First-principles data

At the HSE06 on r²SCAN geometries level, an O atom (bonded to 3 In and 1 Zn; 2.82 Å from the defect) at an O vacancy holding one H (charge -1; as H on metal; the missing O was bonded to 3 In and 1 Ga; nearest metals Ga at 2.0 Å, In at 2.2 Å, In at 2.3 Å, In at 2.7 Å and In at 3.0 Å) in amorphous InGaZnO4 of low density (5.53 g/cm³) (remark: such values missed their lab check; a learned potential made the glass; metals trap two of the electrons, and in HSE06 such forms are almost never as stable as charge +1) shows an electric quadrupole coupling constant C_Q of the O-17 nucleus of 1.66 MHz.